First-principles data

## Mn3CoNi4 (Cmmm)
MACE-MPA-0 (machine-learned potential) results
remark: doubtful: it relaxed to a cell whose proportions differ from the given one's by over 8%
lowest optical phonon at the zone centre (negative if imaginary): 114.1 cm⁻¹